formula	symmetry	case	method	remark	result	lab value
NbRuSr2O6	I4/m	biaxially strained by -1.5% in the (001) plane, cell otherwise fixed	PBEsol	-	density of states within about 0.2 eV of the Fermi level 0.326 states/eV per atom; spin polarisation near the Fermi level -71.36 %; largest spin moment on one atom 0.726 μB; energy relative to the unstrained cell 7.728 meV/atom; mean in-plane stress, positive in tension -6.925 GPa	-
AlBP2	C2/m	at 2 GPa	rev-vdW-DF2	-	density of states within about 0.2 eV of the Fermi level 0.250 states/eV per atom	-
NiPd	P-3m1	biaxially strained by -3% in the (0001) plane, cell otherwise fixed	r2SCAN	-	density of states within about 0.2 eV of the Fermi level 1.550 states/eV per atom; mean Fermi velocity 2.577 10⁵ m/s; spin polarisation near the Fermi level -75.52 %; largest spin moment on one atom 0.875 μB	-
CdSnO2	P4/nmm	fixed SnZnO2 cell	rev-vdW-DF2	-	density of states within about 0.2 eV of the Fermi level 0.178 states/eV per atom	-
EuSrTi2O6	I-42m	-	PBEsol	doubtful	density of states within about 0.2 eV of the Fermi level 0.584 states/eV per atom; spin polarisation near the Fermi level 68.37 %	-
Pb3Eu	Pm-3m	-	PBEsol	not the ground state; doubtful	density of states within about 0.2 eV of the Fermi level 0.532 states/eV per atom; mean Fermi velocity 3.265 10⁵ m/s; spin polarisation near the Fermi level 29.34 %	-
Ni2Fe3	C2/m	-	WC	-	density of states within about 0.2 eV of the Fermi level 1.134 states/eV per atom; spin polarisation near the Fermi level -38.97 %; largest spin moment on one atom 2.500 μB	Fe0.6Ni0.4 (alloy, Fm-3m): ordered moment = 2.44 μB (polycrystal, for Fe, 298 K, disordered, neutron scattering)
α-Mg	-	biaxially strained by +3% in the (10-10) plane	PBE	-	density of states within about 0.2 eV of the Fermi level 0.424 states/eV per atom; mean in-plane stress, positive in tension 1.822 GPa	-
Sn4Au	Ccce	-	PBE	-	density of states within about 0.2 eV of the Fermi level 0.408 states/eV per atom	-
RuHfN2	P4/mmm	-	PBE	-	density of states within about 0.2 eV of the Fermi level 0.676 states/eV per atom; mean Fermi velocity 3.259 10⁵ m/s; spin polarisation near the Fermi level -31.45 %; largest spin moment on one atom 0.379 μB	-
TiVO4	Cmmm	-	PBEsol	-	density of states within about 0.2 eV of the Fermi level 0.482 states/eV per atom; spin polarisation near the Fermi level 98.84 %; largest spin moment on one atom 0.853 μB	-
PbNi2Co2Ge	P3m1	-	TPSS	-	density of states within about 0.2 eV of the Fermi level 0.903 states/eV per atom	-
Mg2Pb	Fm-3m	-3% uniaxial strain along [001]	WC+SOC	-	density of states within about 0.2 eV of the Fermi level 0.142 states/eV per atom	-
AuSn8Sb	C222	at 8 GPa	PBE	-	density of states within about 0.2 eV of the Fermi level 0.502 states/eV per atom	-
AlNi3	Fm-3m	at 12 GPa	LDA	-	density of states within about 0.2 eV of the Fermi level 0.622 states/eV per atom; mean Fermi velocity 3.407 10⁵ m/s	-
WTiCP	R3m	-	RPBE	-	density of states within about 0.2 eV of the Fermi level 0.554 states/eV per atom; mean Fermi velocity 3.727 10⁵ m/s	-